r²SCAN+D3(BJ)+SOC gives cubic RhRuHf2 [Fm-3m] a cell volume per atom of 16.8 Å^3/atom.
GGA-PBEsol predicts that rhombohedral ordered SrS0.5Te0.5 [R-3m] has a cell volume per atom of 31.0 Å^3/atom.